Computed values

[ωB97M-V//ωB97X-D3(BJ)] the gas-phase dissociative ionization e⁻ + C2F3I → CF2CI + F⁺ + 2 e⁻, parent molecule: trifluoroiodoethylene: thermochemical threshold Eth(0 K) = 22.39 eV
[RPBE] interfacial C in the Rh(111)/N-TaN(0001) coincidence interface (N-terminated TaN, WC structure type), solute coverage 1 atom per 1.00 nm², 16:13 coincidence cell, 13.9° rotation, TaN strained 1.5% and 1.5% (remark: not checked against measurements; an idealized interface, with no sites tried inside the TaN): impurity segregation energy at the preferred site with respect to an interstitial position in bulk Rh (negative = exothermic) = -0.37 eV